First-principles data

Q: What does r2SCAN give for rhombohedral W2Cr3Mn (R-3m) (remark: With all its spins parallel, the crystal lies 2.4 meV per spin above this order in r2SCAN, which is far more than in the model. So its spins don't follow the model, and none of these values can be relied on)?
A: The mean atomic spin moment of manganese including its induced spin density is 3.18 μ_B.

Q: What does r2SCAN+U give for monoclinic CaMnGe2O7 (C2)?
A: The mean atomic spin moment of manganese including its induced spin density is 3 μ_B.

Q: What does r2SCAN give for Rb2NiCo2S4 (Fmmm)?
A: The mean atomic spin moment of cobalt including its induced spin density is 1 μ_B.

Task: estimate the r2SCAN result for monoclinic K2FeP2S6 (P21/c).
Answer: mean atomic spin moment of iron including its induced spin density 4 μ_B

Q: What does r2SCAN give for rhombohedral KLi6RhO6 (R-3m)?
A: The mean atomic spin moment of rhodium including its induced spin density is 1.99 μ_B.

Q: What does r2SCAN+U give for tetragonal Cs4Mn2PdF12 (I41/amd)?
A: The mean atomic spin moment of manganese including its induced spin density is 4 μ_B.

Task: estimate the r2SCAN result for Ni3VSe3S (R3m).
Answer: mean atomic spin moment of nickel including its induced spin density 0.96 μ_B

Q: What does r2SCAN+U give for monoclinic VP4O12 (C2/c)?
A: The mean atomic spin moment of vanadium including its induced spin density is 1 μ_B.

Task: estimate the r2SCAN result for orthorhombic CsUIrO6 (Imma).
Answer: mean atomic spin moment of iridium including its induced spin density 0.87 μ_B

Task: estimate the r2SCAN result for Ca3RuN3 (P63/m) (remark: With all its spins parallel, the crystal lies 17 meV per spin above this order in r2SCAN, which is far more than in the model. So its spins don't follow the model, and none of these values can be relied on).
Answer: mean atomic spin moment of ruthenium including its induced spin density 1.49 μ_B

Q: What does r2SCAN give for tetragonal Na2MnOsO6 (I4/m)?
A: The mean atomic spin moment of manganese including its induced spin density is 3.27 μ_B.

Q: What does r2SCAN+U give for orthorhombic Li5VCl8 (Cmmm)?
A: The mean atomic spin moment of vanadium including its induced spin density is 2 μ_B.

Task: estimate the r2SCAN+U result for NiSn2F6 (C2/c).
Answer: mean atomic spin moment of nickel including its induced spin density 2 μ_B

Q: What does r2SCAN+U give for tetragonal CeCrZrO6 (P42nm)?
A: The mean atomic spin moment of chromium including its induced spin density is 2 μ_B.

Task: estimate the r2SCAN result for C15 HfCo2 (Fd-3m).
Answer: mean atomic spin moment of cobalt including its induced spin density 1.02 μ_B

Q: What does r2SCAN+U give for monoclinic Ag2MgCoF6 (P21/c)?
A: The mean atomic spin moment of cobalt including its induced spin density is 3 μ_B.

Q: What does r2SCAN+rVV10 give for monoclinic Ag3ReCl7 (Cm)?
A: The mean atomic spin moment of rhenium including its induced spin density is 3 μ_B.

Task: estimate the r2SCAN+U result for tetragonal K2EuCuCl6 (I4/mmm).
Answer: mean atomic spin moment of europium including its induced spin density 5.98 μ_B

Q: What does r2SCAN+U give for tetragonal Ba4Sn3MoO12 (I4/mmm)?
A: The mean atomic spin moment of molybdenum including its induced spin density is 2 μ_B.

Task: estimate the r2SCAN+U result for orthorhombic BaEuMgSb2 (Cmc21).
Answer: mean atomic spin moment of europium including its induced spin density 6.96 μ_B

Q: What does r2SCAN+rVV10 give for trigonal LiTlNbCl6 (P-31c)?
A: The mean atomic spin moment of niobium including its induced spin density is 1 μ_B.

Task: estimate the r2SCAN+U result for monoclinic YTiSi2O7 (C2).
Answer: mean atomic spin moment of titanium including its induced spin density 1 μ_B

Task: estimate the r2SCAN result for monoclinic Ca3IrO6 (P21/c).
Answer: mean atomic spin moment of iridium including its induced spin density 2.87 μ_B

Q: What does r2SCAN+U give for Ba3Cr2ZrO9 (C2)?
A: The mean atomic spin moment of chromium including its induced spin density is 2 μ_B.